DFT results

Crystal & Symmetry & Case & Method & Result & experimental value \\
\hline
trigonal scandium vanadium carbide Sc2VC2 & P-3m1, #164 & NM calculation & r2SCAN meta-GGA & volume 13.4 Å3/atom & - \\
orthorhombic scandium selenide Sc2Se3 & Fddd, #70 & - & HSE06 hybrid DFT & calculated energy band gap 1.46 eV & band gap = 2.13 eV \\
MnZr3N5 & C2/m & - & r2SCAN meta-GGA & density 5.53 g/cm³; energy above the convex hull of competing phases 63 meV/atom; cohesive energy (E_coh) 6.39 eV/atom & - \\
orthorhombic aluminum tungsten oxide Al2W2O9 & Cmc2_1, #36 & - & the learned potential PET-MAD, at its own relaxed structure and not DFT's & MLIP-relaxed volume 13.33 Å3/atom; formation energy from a machine learning potential at its own optimized geometries -2.630 eV/atom; machine-learned force field energy above the hull of competing phases at MLFF-optimised geometries 62 meV/atom & - \\
Mg3(BO3)(CO3)(OH) & P-1 & - & HSE06 hybrid DFT & HSE06 bulk modulus 73 GPa; shear modulus (HSE06) 49 GPa; modulus of elasticity (HSE06) 120 GPa; specific Young's modulus 41.3 GPa cm³/g & - \\
triclinic titanium chromium carbide Ti5Cr2C7 & P-1, #2 & (2 -1 1) face & r2SCAN meta-GGA & E_surf 1.54 J/m^2 & - \\
rhombohedral cadmium nickel oxide CdNiO2 & R-3m, #166 & (10-14) face & r2SCAN+U & E_surf 0.84 J/m^2 & - \\
monoclinic NiYO3 perovskite & - & - & r2SCANh & calculated energy band gap 1.22 eV & - \\
orthorhombic Be4LiBN4 & Pmmn, #59 & - & HSE06 hybrid DFT & calculated smallest direct gap 4.33 eV & - \\
orthorhombic GeSe & Pmn2_1, #31 & - & optB86b-vdW & net spin moment 0.00 μB/atom & - \\
tetragonal Be6MgC2N2 & P-4m2, #115 & - & r2SCAN meta-GGA & B0 184 GPa & - \\
trigonal scandium tungsten rhenium carbide ScW2Re2C4 & P-3m1, #164 & - & r2SCAN meta-GGA & enthalpy of formation -0.24 eV/atom & - \\
triclinic ScGeNbO6 & P-1, #2 & - & r2SCAN meta-GGA & calculated smallest direct gap 2.64 eV & - \\
monoclinic copper palladium oxide Cu4PdO5 & C2/c, #15 & (5 1 0) face & r2SCAN meta-GGA & ionisation energy 5.42 eV & - \\
orthorhombic GaZnCuSe2S & C222, #21 & light: 638, lifetime: 1, gap: HSE06, bands: semilocal & AMSET (on r2SCAN's bands) & μn in the cell 670.8 cm² V⁻¹ s⁻¹; hole mobility (μh) of the cell's absorber 33.7 cm² V⁻¹ s⁻¹ & - \\
orthorhombic nickel palladium selenide NiPd2Se & Cmcm, #63 & - & r2SCAN meta-GGA & density 9.73 g/cm³; energy above the convex hull of competing phases 83 meV/atom; cohesive energy (E_coh) 3.97 eV/atom; DOS at EF 0.47 per eV per atom & - \\